formula  symmetry  functional  remark  total magnetic moment per atom [μB/atom]
Cu2Ti3VP6O24  P1  r²SCANh  the magnetic order is undecided  0.03